Calculated properties

At the r2SCAN on r2SCAN+rVV10 geometries level, a surface N atom (bonded to 3 Si; 3.7 Å below the adsorbate-free surface's top heavy atom) beside intact adsorbed Zr(NMe2)4 on amorphous Si3N4 surface with 4.3 NH2 and 4.3 NH groups per nm² (areal coverage of 0.86 per square nanometer) (remark: one small patch, and a learned potential made the glass; the surface is metastable, as it has a lower form; partly dissociated, with a bond stretched by over 18%; a bond of the surface opens) shows a Bader charge of N (ground state) of -2.29 e and a Bader charge of N (with the core hole, counting its charge) of -1.72 e.

At the r2SCAN on r2SCAN+rVV10 geometries level, an N atom (in Cl4H2NSi2; bonded to 2 H and Si; accepting an H bond from O, donating an H bond to O) of the adsorbed product of the step O-Si(SiCl3)Cl2* + NH3 → O-Si(SiCl3)Cl(NH2)* + HCl (earlier: Si2Cl6 binds at O-H and loses Cl as HCl; SiCl3 = trichlorosilyl) on silanol-terminated SiO2 (α-cristobalite, (101) face) with 4.9 single ≡Si–OH sites per nm² (areal coverage of 0.61 per square nanometer) (remark: the product may have lower forms) shows a Bader charge of N (ground state) of -1.64 e, a Bader charge of N (with the core hole, counting its charge) of -1.41 e and an adsorbate's gain of Bader electrons with the core hole (which overstates the charge transfer) of 0.12.

According to r2SCAN on r2SCAN+rVV10 geometries, an N atom (bonded to 2 C and Si, and to Si of the surface) of intact adsorbed SiH3(NEt2) on clean Si(100)-p(2×2) surface with asymmetric dimers (areal coverage of 0.85 per square nanometer) (remark: at best metastable, as a reacted form is lower) has a Bader charge of N (ground state) of -1.59 e, a Bader charge of N (with the core hole, counting its charge) of -1.39 e and an adsorbate's gain of Bader electrons with the core hole (which overstates the charge transfer) of 0.29.

At the r2SCAN on r2SCAN+rVV10 geometries level, an N atom (bonded to 2 H and N, and to Hf of the surface; donating an H bond to O) of intact adsorbed N2H4 on hydroxylated monoclinic HfO2 (-111) facet with 2.3 terminal OH and 2.3 μ-OH groups per nm² (areal coverage of 0.76 per square nanometer) shows a Bader charge of N (ground state) of -0.91 e, a Bader charge of N (with the core hole, counting its charge) of -1.01 e and an adsorbate's gain of Bader electrons with the core hole (which overstates the charge transfer) of 0.20.

According to r²SCAN, the nitrogen–nitrogen complex (N_i–N_i) in AlN (charge state -2) has a Bader charge of N (one atom 4.0 Å from the defect's centre) of -2.39 e and a Bader charge of N (one atom 4.1 Å from the defect's centre) of -2.39 e.

According to r2SCAN on r2SCAN+rVV10 geometries, an N atom (in C6H14N; bonded to 2 C, and to 2 Mo of the surface) of the adsorbed product of the step SiH3(NiPr2) → SiH3* + NiPr2* on adsorbate-free Mo (110) facet (areal coverage of 0.89 per square nanometer) (remark: the product may have lower forms) has a Bader charge of N (ground state) of -1.18 e, a Bader charge of N (with the core hole, counting its charge) of -1.17 e and an adsorbate's gain of Bader electrons with the core hole (which overstates the charge transfer) of 0.61.

At the r²SCAN level, N trapped at a vacancy of Os in AlOs [Pm-3m, no. 221] (2 Al and 3 Os around the nitrogen atom) shows a Bader charge of N of -1.67 e and a Bader volume of N of 11.0 Å³.

According to r²SCAN, a vacancy of Ga next to interstitial H in wurtzite GaN [P63mc] (charge -2) has a Bader charge of N (one atom 1.5 Å from the defect's centre) of -1.55 e, a Bader charge of N (mean over 3 atoms 2.3 Å from the defect's centre) of -1.59 e, a Bader charge of Ga (mean over 3 atoms 2.8 Å from the defect's centre) of 1.62 e, a Bader charge of Ga (one atom 3.1 Å from the defect's centre) of 1.60 e, a Bader charge of N (one atom 3.1 Å from the defect's centre) of -1.61 e and a Bader charge of Ga (mean over 3 atoms 3.2 Å from the defect's centre) of 1.60 e.

According to r2SCAN on r2SCAN+rVV10 geometries, an N atom (in C5H9N2, which has no bond to the surface; bonded to 3 C; one of 2 alike) of reacted 1,3-dimethylimidazol-2-ylidene (turned into C5H9N2 (with H from the slab, with no bond to the surface)) on 1 ML H(fcc)/Ru(0001) (areal coverage of 0.99 per square nanometer) (remark: other products may be lower) has a Bader charge of N (ground state) of -1.33 e.

At the r2SCAN on r2SCAN+rVV10 geometries level, an N atom (in C9H24HfN3; bonded to 2 C and Hf, and to Ti of the surface; one of 2 alike) of the adsorbed product of the step Hf(NEtMe)4 → Hf(NEtMe)3* + NEtMe* on clean TiN(100) (areal coverage of 0.86 per square nanometer) (remark: the product may have lower forms) shows a Bader charge of N (ground state) of -1.31 e and a range of the initial-state N 1s shifts over the like atoms (highest less lowest) of 0.15 eV.

According to r2SCAN on r2SCAN+rVV10 geometries, an N atom (in C2H6N; bonded to 2 C, and to 2 Pt of the surface) of the adsorbed product of the step SiMe3(NMe2) → SiMe3* + NMe2* on adsorbate-free Pt (111) facet (areal coverage of 0.94 per square nanometer) (remark: the program warned about the relaxation's electronic state; the product may have lower forms) has a Bader charge of N (ground state) of -0.95 e, a Bader charge of N (with the core hole, counting its charge) of -1.07 e and an adsorbate's gain of Bader electrons with the core hole (which overstates the charge transfer) of 0.81.

At the r2SCAN on r2SCAN+rVV10 geometries level, an N atom (bonded to 2 C and Al, and to Ru of the surface; one of 2 alike) of intact adsorbed Al(NMe2)3 on clean RuAl(110) (areal coverage of 1.00 per square nanometer) shows a Bader charge of N (ground state) of -1.38 e, a Bader charge of N (with the core hole, counting its charge) of -1.27 e and an adsorbate's gain of Bader electrons with the core hole (which overstates the charge transfer) of 0.62.